First-principles data

DFT-HSE06 run on HfZrO4 (HZO) (space group Pc), substitutional N on the O site, initially on an O site coordinated by 2 Hf + 2 Zr (mean bond 2.19 Å), after trapping an electron on an O site with 2 Hf + 2 Zr (mean bond 2.19 Å), magnetic moment 0 μB for q = +5 and 1 μB for q = +4, q = +4 in its metastable geometry (remark: it has rearranged away from the named sites; one charge is never the lowest (negative U); an unsure charge correction; the carrier changes its orbital on the way; a lower structure may be missing; such barriers missed their lab check, and real ones can be far lower) finished: nonradiative electron capture barrier in the Marcus approximation, charge state +5 before capture = 0.04 eV
HISS run on 4H-silicon carbide, substitutional Cl on the C site paired with substitutional vanadium on the Si site, in the hh configuration (C on h, Si on h), M = 2 μB (q = 0) and 3 μB (q = -1), metastable structure at q = 0 (remark: the spin is unsure; depends on the cell's size; such barriers missed their lab check, and real ones can be far lower) finished: nonradiative electron capture barrier in the Marcus approximation, charge state 0 before capture = 0.00 eV